Computed values

PBEsol predicts that MoRu (P-6m2) (biaxial ε∥ = -1.2%, (0001) plane) has a strain normal to the (0001) plane of 0.693 %.
PBEsol predicts that beta-Si3N4 (P63/m) (-0.8% biaxial strain in the (0001) plane) has a strain normal to the (0001) plane of 0.358 %.
LDA gives SnSi3C2Ge2 (P3m1) (biaxial ε∥ = -1%, (0001) plane) a strain normal to the (0001) plane of 0.407 %.
PBEsol predicts that InAl3N4 (P3m1) (biaxial ε∥ = -1%, (0001) plane) has a strain normal to the (0001) plane of 0.576 %.
PBEsol gives Al6P5N (P31m) (biaxial ε∥ = -1.2%, (0001) plane) a strain normal to the (0001) plane of 0.640 %.
PBEsol gives wurtzite boron arsenide (biaxial ε∥ = +1.2%, (0001) plane) a strain normal to the (0001) plane of -0.171 %.
PBE+D3(BJ) predicts that InGaSe2 (P63mc) (biaxial ε∥ = -1.5%, (0001) plane) has a strain normal to the (0001) plane of 0.832 %.
r²SCAN predicts that Mg2ZnO3 (P-3m1) (biaxial ε∥ = -2.4%, (0001) plane) has a strain normal to the (0001) plane of 1.184 %.
PBE+D3(BJ) predicts that paraguanajuatite (bismuth selenide) (biaxial ε∥ = -0.8%, (0001) plane) has a strain normal to the (0001) plane of 0.849 %.
PBE predicts that Cd2BiTaO6 (R-3) (biaxial ε∥ = -2%, (0001) plane) has a strain normal to the (0001) plane of 2.163 %.
r²SCAN+D3(BJ) gives MoReS2Se2 (P-6m2) (biaxial ε∥ = -1%, (0001) plane) a strain normal to the (0001) plane of 0.803 %.
LDA predicts that Nb5MoN6 (P-6m2) (biaxial ε∥ = -1%, (0001) plane) has a strain normal to the (0001) plane of 0.602 %.
r²SCAN+D3(BJ) predicts that molybdenum sulfide selenide (MoSeS) (P-3m1) (biaxial ε∥ = -0.8%, (0001) plane) has a strain normal to the (0001) plane of 0.347 %.
PBE predicts that Cu2NiTi3S8 (R-3m) (biaxial ε∥ = +0.8%, (0001) plane) has a strain normal to the (0001) plane of -0.655 %.
PBEsol predicts that CaZnO2 (P3m1) (-1% biaxial strain in the (0001) plane) has a strain normal to the (0001) plane of 0.752 %.
r²SCAN gives Hf6O (P-31c) (+1% biaxial strain in the (0001) plane) a strain normal to the (0001) plane of -0.549 %.